DFT results

Crystal & Symmetry & experiment & Theory & Remark & E$_{form}$ [eV per atom] \\
\hline
tetragonal Zr$_{3}$Si$_{5}$C$_{8}$ & P$\bar{4}$, no. 81 & - & PET-OMAD-S (machine-learned potential) & - & 0.0 \\
orthorhombic ordered AgIn$_{0.5}$Ga$_{0.5}$S$_{2}$ & Ama2, no. 40 & - & PBE & - & -0.4 \\
W2Mo2S3Te5 & Pm & - & LDA & doubtful: it includes the strain energy of another functional's geometry & -0.5 \\
orthorhombic InSn & Cmme, no. 67 & - & revPBE & - & 0.0 \\
tetragonal Sc$_{2}$Fe$_{2}$In & P4/mbm, no. 127 & - & PBE & - & -0.2 \\
orthorhombic HfSnSe$_{4}$ & Cmmm, no. 65 & - & PBEsol & - & -0.6 \\
ScMn6P4 & P-6m2 & - & PBE & - & -0.7 \\
cubic Al$_{3}$BP$_{4}$ & P$\bar{4}$3m, no. 215 & - & PBE & - & -0.4 \\
rocksalt gallium telluride & Fm$\bar{3}$m, no. 225 & GaTe (C2/m): formation enthalpy = -78 kJ/mol, or -0.40421 eV/atom (298 K, calorimetry) & PBEsol+D3(BJ) & doubtful: it includes the strain energy of another functional's geometry & -0.2 \\
trigonal CdSc$_{2}$Si$_{2}$O$_{8}$ & P$\bar{3}$c1, no. 165 & - & PBE & - & -2.8 \\
orthorhombic ordered HfMo$_{0.5}$W$_{0.5}$Si$_{4}$ & C222, no. 21 & - & MACE-MPA-0 (machine-learned potential) & - & -0.4 \\
rhombohedral ordered RuGe$_{0.25}$Si$_{0.75}$ & R3, no. 146 & - & PBEsol & - & -0.6 \\